DFT results

AgGa (R-3m, No. 166) | GGA-PBEsol | density of states N(E) averaged over approximately EF ± 0.2 eV 0.344 states/eV per atom | average vF 10.79 10⁵ m/s | free-carrier plasma energy averaged over all directions 9.188 eV | ωp (basal plane) 9.782 eV | unscreened plasma frequency along c 7.865 eV | direction-averaged resistivity scaling figure of merit (ρ0λ) 7.452 10⁻¹⁶ Ω m²
MoV2S6 (R-3, No. 148) | HSE | density of states N(E) averaged over approximately EF ± 0.2 eV 0.449 states/eV per atom
RuRh2Pt (I-4m2), +1.5% uniaxial strain along [001] | GGA-PBEsol | density of states N(E) averaged over approximately EF ± 0.2 eV 1.179 states/eV per atom | average vF 4.504 10⁵ m/s | E_strained − E_unstrained 3.216 meV atom⁻¹ | tension-positive uniaxial stress 5.073 GPa
barium pyrovanadate (C2/m, No. 12) | rev-vdW-DF2 | volume 18.2 Å³ per atom
TiPt4Al (Cmmm, No. 65), +3% isotropic strain within the (001) plane | HSE | lowest zone-centre optic mode frequency (negative when imaginary) 51.05 cm^-1
MgZnO2 (P-6m2, No. 187), +1.6% [1-100] uniaxial strain | LDA | E_strained − E_unstrained 0.774 meV atom⁻¹ | tension-positive uniaxial stress 1.469 GPa
W3Te (Pm-3n, No. 223) | PET-OMAD-S (machine-learned potential) | volume 16.7 Å³ per atom
Al2B2SbAs3 (Cm, No. 8) | GGA-PBEsol | volume 19.2 Å³ per atom
Ta2Li (P21/m, No. 11), 20 GPa | MS-PBEl | density of states N(E) averaged over approximately EF ± 0.2 eV 0.776 states/eV per atom
ScIn3 (Fm-3m, No. 225) | HISS | calculated energy band gap 0.00 eV
SrAg5Cd (I-4m2, No. 119) | GGA-PBEsol | calculated energy band gap 0.00 eV
RbKSc2S4 (P-6m2, No. 187) | r²SCAN | cell parameter a 3.834 Å | c 14.86 Å | ρ_calc 3.008 g/cm3 | average nearest-neighbor distance ⟨dNN⟩ 2.765 Å
HfZrLiZn (P4mm, No. 99) | optB88-vdW | volume 18.4 Å³ per atom
Sc3In2AlN6 (Amm2, No. 38) | GGA-PBEsol (remark: doubtful) | average ε∞ 9.268 | long-wavelength refractive index n∞ averaged over polarisation directions 3.044
NbMoN (P4/nmm, No. 129), -2% isotropic strain within the (001) plane | BLYP | density of states N(E) averaged over approximately EF ± 0.2 eV 0.304 states/eV per atom | E_strained − E_unstrained 19.02 meV atom⁻¹ | mean in-plane normal stress in the tension-positive convention -11.96 GPa
LaIn (Imma, No. 74) | HSE | calculated energy band gap 0.00 eV
yttrium indium oxide (R3c, No. 161) | LDA (remark: doubtful: it includes the strain energy of another functional's geometry) | excess enthalpy over a mechanical mixture of R-3c In2O3 and R-3c Y2O3 14.15 meV atom⁻¹
CsBrF2 (Pnnm, No. 58) | HSE | calculated direct gap Eg,dir 5.252 eV
BaCd4La (F-43m, No. 216) | HSE | volume 28.4 Å³ per atom
ZrTa2C (C2/m) | HSE12s | density of states N(E) averaged over approximately EF ± 0.4 eV 0.421 states/eV per atom
BaPtZn2Si (I4mm, No. 107) | vdW-DF3-opt2 | lowest zone-centre optic mode frequency (negative when imaginary) 78.21 cm^-1
TiTaCr4 (F-43m, No. 216), +1% isotropic strain within the (110) plane | MACE-MPA-0 (machine-learned potential) | lowest zone-centre optic mode frequency (negative when imaginary) 118.0 cm^-1
Co2NiSn2 (R3m, No. 160) | r²SCAN+rVV10 (remark: doubtful: it includes the strain energy of another functional's geometry) | formation energy per atom 0.29 eV per atom
In6GaP7 (R3m, No. 160) | r²SCAN | formation energy per atom -0.38 eV per atom